Simulation summary

Q: What does r²SCAN+rVV10 give for rhombohedral Li₄MgSb₂ (R3m)?
A: The density is 3.46 g/cm³, the energy above competing phases is 2 meV/atom and the cohesive energy is 2.69 eV/atom.

Task: estimate the r²SCAN+rVV10 result for triclinic RbSnTe₃ (P1̄).
Answer: density 4.87 g/cm³, energy above competing phases 37 meV/atom and cohesive energy 2.91 eV/atom

Q: What does DFT-r2SCAN give for scheelite-type DyNbO₄?
A: The density is 7.17 g/cm³ and the energy above competing phases is -111 meV/atom.

Q: What does DFT-r2SCAN give for weberite-type Na₂Te₂O₇?
A: The density is 5.01 g/cm³, the energy above competing phases is -51 meV/atom and the cohesive energy is 3.80 eV/atom.

Task: estimate the DFT-r2SCAN result for hexagonal BaPt (P6₃/mmc).
Answer: density 8.91 g/cm³, energy above competing phases -40 meV/atom and states at Fermi level 0.25 per eV per atom

Q: What does DFT-r2SCAN give for BaCaSn (Pnma)?
A: The density is 4.30 g/cm³, the energy above competing phases is -58 meV/atom and the cohesive energy is 3.29 eV/atom.

Task: estimate the DFT-r2SCAN result for RhPt3 (I4/mmm).
Answer: density 19.07 g/cm³, energy above competing phases -2 meV/atom, cohesive energy 5.65 eV/atom and states at Fermi level 1.27 per eV per atom

Experiment gives GaS (P63/mmc) a density of 3.86 g/cm³ (298 K).
Q: What does r²SCAN+rVV10 give for β-GaS (P6₃/mmc)?
A: The density is 3.93 g/cm³, the energy above competing phases is -91 meV/atom and the cohesive energy is 3.83 eV/atom.

Q: What does DFT-PBEsol give for tetragonal Sc₂BC₂ (I4/mmm)?
A: The density is 3.59 g/cm³, the energy above competing phases is 29 meV/atom and the states at Fermi level is 0.36 per eV per atom.

Task: estimate the DFT-r2SCAN result for monoclinic ordered Mg₀.₉₃₇₅Zn₀.₀₆₂₅Nb₂O₆ (C2).
Answer: density 5.02 g/cm³, energy above competing phases 0 meV/atom and cohesive energy 6.48 eV/atom

Q: What does r²SCAN+rVV10 give for tetragonal Cu₂CdSiSe₄ (I4̄2m)?
A: The density is 5.49 g/cm³, the energy above competing phases is -1 meV/atom and the cohesive energy is 3.61 eV/atom.

In the lab, BeSe (F-43m) shows a density of 4.315 g/cm³ (sphalerite) and a cohesive energy of 725 kJ/mol (heats of formation).
Q: What does r²SCAN+rVV10 give for zinc blende BeSe (F4̄3m)?
A: The density is 4.26 g/cm³, the energy above competing phases is -943 meV/atom and the cohesive energy is 4.23 eV/atom.